* V2Fe3Al (Cmmm): r2SCAN ħω_p 2.82 eV, rms band velocity at the Fermi level 2.40 ×10⁵ m/s, product of resistivity and mean free path 16.3 ×10⁻¹⁶ Ω m², ω$_{p}$,min 2.41 eV, maximum plasma frequency 3.29 eV, resistivity scaling figure of merit ρλ for the best axis 13.4 ×10⁻¹⁶ Ω m²